Task: estimate the r2SCAN meta-GGA result for Ni4LaCaSi2 (No. 187).
Answer: quadrupole coupling size (La) 98.4 MHz, highest NQR line (La) 21.1 MHz, field gradient Vzz (Si) 4.69 ×10²¹ V/m² and field gradient's asymmetry (Si) 0.00

Q: What does r2SCAN+rVV10 give for BiNO6Se (No. 15)?
A: The quadrupole coupling size (N) is 0.316 MHz, the highest NQR line (N) is 0.261 MHz, the field gradient Vzz (Se) is -36.7 ×10²¹ V/m² and the field gradient's asymmetry (Se) is 0.04.